Within r²SCAN+rVV10, ZnEt2 adsorbed on hydroxylated monoclinic HfO2(-111), with 2.3 terminal OH, 2.3 bridging OH and 2.3 H2O per nm² (coverage 0.76 per nm², intact) is found to have a shortest bond from adsorbate Zn to surface O of 2.19 Å and a largest change in Zn-C bond length on adsorption of 0.055 Å.

Within r²SCAN+rVV10, α-cristobalite SiO2(101) (4.9 single silanols per nm²) with adsorbed ZnCl2 (molecular adsorption, coverage 0.61 nm⁻²) is found to have a shortest bond from adsorbate Zn to surface O of 2.12 Å, a shortest hydrogen bond (O-H···Cl, from the surface's H to the acceptor) of 2.12 Å and a largest change in Zn-Cl bond length on adsorption of 0.109 Å.

Within r²SCAN+rVV10, ZnMe2 adsorbed on Si(100)-(2×1), with one OH and one H on each dimer, and every OH on the same side of the row (molecular adsorption, coverage 0.85 nm⁻²) is found to have a shortest bond from adsorbate Zn to surface O of 2.45 Å and a largest change in Zn-C bond length on adsorption of 0.017 Å.

ZnMe2 adsorbed on hydroxylated bixbyite In2O3(111), with 3.4 bridging OH per nm² (molecular adsorption, coverage 0.56 nm⁻²) was studied in r²SCAN+rVV10 (remark: at best metastable, as a reacted form is lower in r2SCAN+rVV10), where its shortest bond from adsorbate Zn to surface O equals 2.13 Å and its largest change in Zn-C bond length on adsorption equals 0.072 Å.